{"compound": "cubic Ti-W-Ru compound Ti₂WRu", "space_group": "Fm-3m", "method": "hybrid DFT (HSE06)", "remark": "without LO-TO splitting", "highest zone-center phonon frequency [cm⁻¹]": 282}
{"compound": "antiperovskite AuCa₃N", "method": "hybrid DFT (HSE06)", "remark": "without LO-TO splitting", "highest zone-center phonon frequency [cm⁻¹]": 322}